DFT results

Ca2NiTe4O10Cl2 (P-1, no. 2); r²SCAN+U; elastic constant (C24) 9.3 GPa; elastic constant (C25) 2.2 GPa; elastic constant (C26) 3.5 GPa; elastic constant (C34) 2.0 GPa; elastic constant (C35) 3.0 GPa; elastic constant (C36) 2.1 GPa
Ho3Au3Sb4 (I-43d, no. 220); r2SCAN; elastic constant (C11) 146 GPa; elastic constant (C12) 60.9 GPa; elastic constant (C44) 44.6 GPa
CrI2 (Cmc21); r²SCAN+U+rVV10; elastic constant (C11) 72.4 GPa; elastic constant (C12) 10.6 GPa; elastic constant (C13) 8.0 GPa; elastic constant (C22) 28.4 GPa; elastic constant (C23) 7.1 GPa; elastic constant (C33) 23.1 GPa
Mn3Sn2Ge (P6/mmm, no. 191); r2SCAN; elastic constant (C11) 213 GPa; elastic constant (C12) 78.4 GPa; elastic constant (C13) 29.6 GPa; elastic constant (C33) 169 GPa; elastic constant (C44) 55.0 GPa
Cu2ZnSiTeSe3 (Cm, no. 8); r2SCAN; elastic constant (C46) -0.8 GPa
CeAsO4 (P21/c); r²SCAN+U; elastic constant (C11) 205 GPa; elastic constant (C12) 56.2 GPa; elastic constant (C13) 69.8 GPa; elastic constant (C22) 191 GPa; elastic constant (C23) 74.8 GPa; elastic constant (C33) 174 GPa
Ca3Ga4Si2 (C2/m); r2SCAN; elastic constant (C46) -12.4 GPa
LaTi(PO4)2 (C2); r²SCAN+U; elastic constant (C46) -12.3 GPa
La2Mo2O9 (P1, no. 1); r2SCAN; elastic constant (C11) 135 GPa; elastic constant (C12) 52.9 GPa; elastic constant (C13) 44.3 GPa; elastic constant (C22) 151 GPa; elastic constant (C23) 58.4 GPa; elastic constant (C33) 111 GPa
Sr3GeBr2 (Immm); r²SCAN+rVV10; elastic constant (C44) 10.5 GPa; elastic constant (C55) 18.6 GPa; elastic constant (C66) 15.9 GPa
Ag5In4 (P-1, no. 2); r2SCAN; elastic constant (C24) -7.8 GPa; elastic constant (C25) -1.5 GPa; elastic constant (C26) -4.2 GPa; elastic constant (C34) -12.2 GPa; elastic constant (C35) -2.4 GPa; elastic constant (C36) 1.3 GPa
Ca4TaN4 (P-1, no. 2); r2SCAN; elastic constant (C24) 6.2 GPa; elastic constant (C25) 7.6 GPa; elastic constant (C26) 3.7 GPa; elastic constant (C34) -12.7 GPa; elastic constant (C35) 4.1 GPa; elastic constant (C36) 16.5 GPa
TiNb3(PO4)6 (P1, no. 1); r²SCAN+U; elastic constant (C11) 155 GPa; elastic constant (C12) 55.4 GPa; elastic constant (C13) 58.4 GPa; elastic constant (C22) 154 GPa; elastic constant (C23) 57.7 GPa; elastic constant (C33) 68.2 GPa
Sr2Pt7AlP3 (I-4m2, no. 119); r2SCAN; elastic constant (C11) 216 GPa; elastic constant (C12) 119 GPa; elastic constant (C13) 128 GPa; elastic constant (C33) 235 GPa; elastic constant (C44) 76.2 GPa; elastic constant (C66) 24.4 GPa
Y6P2Se3S (C2/m, no. 12); r2SCAN; elastic constant (C46) -10.1 GPa
La4P2TeS (P2/m, no. 10); r²SCAN+rVV10; elastic constant (C46) 24.0 GPa